DFT results

Compound & Case & Functional & Remark & Result \\
\hline
amorphous indium zinc oxide with an atomic In:Zn ratio of 5:1 & hydroxyl's H at an O vacancy holding two H (charge +2) & r2SCAN & such values missed their lab check, which had only other elements; a learned potential made the glass; some sites include a lasting rearrangement of the glass & size of the quadrupole coupling C_Q of ²H (mean over 7 sites) 0.241 MHz; size of the quadrupole coupling C_Q of ²H (lowest of 7 sites) 0.153 MHz; size of the quadrupole coupling C_Q of ²H (highest of 7 sites) 0.298 MHz; scatter (1σ) of the size of the quadrupole coupling C_Q of ²H (over 7 sites) 0.054 MHz \\
non-crystalline In–Ga–Zn oxide with [In]:[Ga]:[Zn] = 2:1:1 & H on metal at interstitial H (charge -1) & LAK on r²SCAN geometries & such values missed their lab check, which had only other elements; a learned potential made the glass; some sites aren't minima in HSE06; some sites include a lasting rearrangement of the glass; most sites probably have a lower form & size of the quadrupole coupling C_Q of ²H (mean over the 6 sites where it's bonded to 1 In and 1 Ga) 0.055 MHz \\
amorphous Ga-Zn oxide (Ga:Zn = 1:5) & hydroxyl's H at interstitial H (charge +1) & r2SCAN & such values missed their lab check, which had only other elements; a learned potential made the glass; some sites include a lasting rearrangement of the glass & size of the quadrupole coupling C_Q of ²H (mean over 28 sites) 0.241 MHz; size of the quadrupole coupling C_Q of ²H (lowest of 28 sites) 0.165 MHz; size of the quadrupole coupling C_Q of ²H (highest of 28 sites) 0.298 MHz; scatter (1σ) of the size of the quadrupole coupling C_Q of ²H (over 28 sites) 0.045 MHz; size of the quadrupole coupling C_Q of ²H (mean over the 5 sites where its O is bonded to 1 Ga and 2 Zn) 0.238 MHz; size of the quadrupole coupling C_Q of ²H (mean over the 19 sites where its O is bonded to 3 Zn) 0.245 MHz \\
non-crystalline In–Ga–Zn oxide with [In]:[Ga]:[Zn] = 2:1:3 & H on metal at an O vacancy holding two H (charge 0) & HSE06 on r²SCAN geometries & such values missed their lab check, which had only other elements; a learned potential made the glass & size of the quadrupole coupling C_Q of ²H (mean over the 4 sites where it's bonded to 2 Zn) 0.067 MHz \\
non-crystalline In–Ga–Zn oxide with [In]:[Ga]:[Zn] = 5:1:3 & H on metal at an O vacancy holding two H (charge +2) & HSE06 on r²SCAN geometries & such values missed their lab check, which had only other elements; a learned potential made the glass; some sites include a lasting rearrangement of the glass & size of the quadrupole coupling C_Q of ²H (mean over 6 sites) 0.053 MHz; size of the quadrupole coupling C_Q of ²H (lowest of 6 sites) 0.045 MHz; size of the quadrupole coupling C_Q of ²H (highest of 6 sites) 0.066 MHz; scatter (1σ) of the size of the quadrupole coupling C_Q of ²H (over 6 sites) 0.009 MHz \\
amorphous gallium zinc oxide with an atomic Ga:Zn ratio of 1:2 & H on metal at interstitial H (charge -1) & r2SCAN & such values missed their lab check, which had only other elements; a learned potential made the glass; some sites include a lasting rearrangement of the glass; most sites probably have a lower form & size of the quadrupole coupling C_Q of ²H (mean over 29 sites) 0.064 MHz; size of the quadrupole coupling C_Q of ²H (lowest of 29 sites) 0.039 MHz; size of the quadrupole coupling C_Q of ²H (highest of 29 sites) 0.083 MHz; scatter (1σ) of the size of the quadrupole coupling C_Q of ²H (over 29 sites) 0.013 MHz; size of the quadrupole coupling C_Q of ²H (mean over the 3 sites where it's bonded to 1 Ga) 0.077 MHz; size of the quadrupole coupling C_Q of ²H (mean over the 7 sites where it's bonded to 1 Ga and 1 Zn) 0.069 MHz \\
non-crystalline In–Ga–Zn oxide with [In]:[Ga]:[Zn] = 3:1:2 & H on metal at interstitial H (charge -1) & r2SCAN & such values missed their lab check, which had only other elements; a learned potential made the glass; some sites aren't minima in HSE06; some sites include a lasting rearrangement of the glass; most sites probably have a lower form & size of the quadrupole coupling C_Q of ²H (mean over the 10 sites where it's bonded to 1 In and 1 Zn) 0.051 MHz; size of the quadrupole coupling C_Q of ²H (mean over the 3 sites where it's bonded to 2 Zn) 0.064 MHz \\
non-crystalline In–Ga–Zn oxide with [In]:[Ga]:[Zn] = 1:1:4 & hydroxyl's H at an O vacancy holding two H (charge +2) & HSE06 on r²SCAN geometries & such values missed their lab check, which had only other elements; a learned potential made the glass; some sites aren't minima in HSE06 & size of the quadrupole coupling C_Q of ²H (mean over 6 sites) 0.264 MHz; size of the quadrupole coupling C_Q of ²H (lowest of 6 sites) 0.230 MHz; size of the quadrupole coupling C_Q of ²H (highest of 6 sites) 0.302 MHz; scatter (1σ) of the size of the quadrupole coupling C_Q of ²H (over 6 sites) 0.025 MHz \\
amorphous In-Ga oxide (In:Ga = 1:2) & H on metal at interstitial H (charge -1) & LAK on r²SCAN geometries & such values missed their lab check, which had only other elements; a learned potential made the glass; some sites include a lasting rearrangement of the glass; most sites probably have a lower form & size of the quadrupole coupling C_Q of ²H (mean over 32 sites) 0.069 MHz; size of the quadrupole coupling C_Q of ²H (lowest of 32 sites) 0.036 MHz; size of the quadrupole coupling C_Q of ²H (highest of 32 sites) 0.099 MHz; scatter (1σ) of the size of the quadrupole coupling C_Q of ²H (over 32 sites) 0.019 MHz; size of the quadrupole coupling C_Q of ²H (mean over the 7 sites where it's bonded to 1 Ga) 0.086 MHz; size of the quadrupole coupling C_Q of ²H (mean over the 5 sites where it's bonded to 2 Ga) 0.084 MHz \\
non-crystalline In–Ga–Zn oxide with [In]:[Ga]:[Zn] = 2:2:1 & hydroxyl's H at interstitial H (charge +1) & LAK on r²SCAN geometries & such values missed their lab check, which had only other elements; a learned potential made the glass; some sites include a lasting rearrangement of the glass & size of the quadrupole coupling C_Q of ²H (mean over 33 sites) 0.231 MHz; size of the quadrupole coupling C_Q of ²H (lowest of 33 sites) 0.120 MHz; size of the quadrupole coupling C_Q of ²H (highest of 33 sites) 0.299 MHz; scatter (1σ) of the size of the quadrupole coupling C_Q of ²H (over 33 sites) 0.043 MHz \\
amorphous In-Ga-Zn oxide (In:Ga:Zn = 1:3:2) & H on metal at an O vacancy holding two H (charge +2) & LAK on r²SCAN geometries & such values missed their lab check, which had only other elements; a learned potential made the glass; some sites include a lasting rearrangement of the glass & size of the quadrupole coupling C_Q of ²H (mean over 8 sites) 0.068 MHz; size of the quadrupole coupling C_Q of ²H (lowest of 8 sites) 0.032 MHz; size of the quadrupole coupling C_Q of ²H (highest of 8 sites) 0.108 MHz; scatter (1σ) of the size of the quadrupole coupling C_Q of ²H (over 8 sites) 0.025 MHz \\
non-crystalline In–Ga–Zn oxide with [In]:[Ga]:[Zn] = 5:1:6 & H on metal at an O vacancy holding two H (charge 0) & r2SCAN & such values missed their lab check, which had only other elements; a learned potential made the glass; some sites include a lasting rearrangement of the glass & size of the quadrupole coupling C_Q of ²H (mean over 12 sites) 0.058 MHz; size of the quadrupole coupling C_Q of ²H (lowest of 12 sites) 0.037 MHz; size of the quadrupole coupling C_Q of ²H (highest of 12 sites) 0.084 MHz; scatter (1σ) of the size of the quadrupole coupling C_Q of ²H (over 12 sites) 0.017 MHz \\